DFT results

crystal  space group  theory  result
BiI2F  Immm  r²SCAN+rVV10  intralayer electron effective mass 0.37 mₑ; electron effective mass for density of states calculations 1.7 mₑ; effective DOS Nc (T = 300 K) 5.8e+19 cm^-3; energy separation to the next conduction band 0.40 eV; valence-band hole effective mass 1.2 mₑ; in-plane hole effective mass 0.91 mₑ
NH4MnPO4·H2O  Pnma  r²SCAN+U+rVV10  intralayer electron effective mass 0.48 mₑ; electron effective mass for density of states calculations 0.48 mₑ; effective DOS Nc (T = 300 K) 8.3e+18 cm^-3; energy of the next same-spin conduction band above the lowest conduction band 0.41 eV; valence-band hole effective mass 8.5 mₑ; in-plane hole effective mass 5.7 mₑ
Br2CoF2Tl2  C2/m  r²SCAN+U+rVV10  intralayer electron effective mass 12 mₑ; electron effective mass for density of states calculations 13 mₑ; effective DOS Nc (T = 300 K) 1.2e+21 cm^-3; energy of the next same-spin conduction band above the lowest conduction band 0.41 eV; valence-band hole effective mass 1.1 mₑ; in-plane hole effective mass 0.92 mₑ
AtSSc  Pmmn  r²SCAN+rVV10  intralayer electron effective mass 1.3 mₑ; electron effective mass for density of states calculations 3.8 mₑ; effective DOS Nc (T = 300 K) 1.8e+20 cm^-3; energy separation to the next conduction band 0.00 eV; valence-band hole effective mass 0.39 mₑ; in-plane hole effective mass 0.30 mₑ
AgF2O6S2  P-1  r²SCAN+rVV10  intralayer electron effective mass 7.4 mₑ; electron effective mass for density of states calculations 14 mₑ; effective DOS Nc (T = 300 K) 1.4e+21 cm^-3; energy of the next same-spin conduction band above the lowest conduction band 4.44 eV; valence-band hole effective mass 4.4 mₑ; in-plane hole effective mass 3.0 mₑ